DFT results

compound & system & functional & remark & segregation-induced change in ideal GB tensile strength relative to the clean GB [%] \\
\hline
substitutional Ta at the Σ5(210)[001] symmetric tilt grain boundary in fcc Cu & one Ta atom per 0.14 nm² of GB area, tension normal to the GB at 0 K, lateral lattice parameters fixed, 30-site bicrystal, minimum width 3.6 Å, GB spacing 12 Å & DFT (r2SCAN) & not checked against measurements & 14.7 \\
fcc Au Σ7 (321)[$\bar{1}$11] symmetric tilt GB with Bi substituted for Au & one Bi atom per 0.32 nm² of GB area, tension normal to the GB at 0 K, lateral lattice parameters fixed, 44-site bicrystal, minimum width 5.1 Å, GB spacing 12 Å & DFT-PBEsol & not checked against measurements; the boundary with Bi rearranged before its highest stress & -22.2 \\